DFT results

Compound; Symmetry; Case; observed; Theory; Remark; Electron affinity [eV]
α-quartz SiO2(0001) surface; P3221, No. 154; slab thickness = 5.5 Å; SiO2 (amorphous): electron affinity 0.9 eV (298 K); DFT-PBEsol; -; 4.8
rhombohedral Ga2CO(11-20) surface; R3m, No. 160; slab thickness = 6.6 Å; -; WC; -; 4.9
CaBe2CS; P3m1; (11-20) surface, 3.4 Å film; -; DFT-PBE; -; 1.7
monoclinic GaAl3As3Sb(0 1 0) surface; Cm, No. 8; slab thickness = 8.1 Å; -; PBE0@PBE; -; 3.6
orthorhombic Cd5S4Se(1 0 0) surface; Imm2, No. 44; slab thickness = 4.2 Å; -; DFT-r2SCAN; -; 3.7
tetragonal hafnium zirconium selenide HfZrSe4(1 0 0) surface; I-4m2, No. 119; slab thickness = 10.5 Å; -; DFT-PBEsol; -; 5.3
rhombohedral ZnSnAsSb(11-20) surface; R3m, No. 160; slab thickness = 10.6 Å; -; BLYP; -; 4.2
rhombohedral InSbSTe2; R3m, No. 160; free-standing 2D crystal, layer count 1; -; PBE+D3(BJ); doubtful; 5.2
monoclinic WTeS; C2/m, No. 12; free-standing 2D crystal, 2L; -; DFT-r2SCAN; -; 3.7
chalcopyrite CuGaSe2; I-42d; (110) surface, 4.0 Å film; CuGaSe2 (I-42d): electron affinity 4 eV; DFT-PBE; -; 3.8
CdTiBr5Cl; -; sheet; -; DFT-PBE; -; 5.6
KBiS2; R-3m; (11-20) surface, 8.2 Å film; -; HSE06@PBE; -; 2.2
phenacite-type Ge3N4(0001) surface; -; slab thickness = 6.2 Å; -; HSE06@PBE; -; 4.8
trigonal In2PSb(11-20) surface; P3m1, No. 156; slab thickness = 13.3 Å; -; DFT-r2SCAN; -; 4.1
Cd3Zn3TeS2Se3; P31m; (10-10) surface, 12.6 Å film; -; DFT (LDA); -; 4.3
monoclinic ZrO2(0 0 1) surface; P21/c, No. 14; slab thickness = 5.2 Å; ZrO2 (phase not stated): electron affinity 2.07 eV; DFT-PBEsol; -; 3.2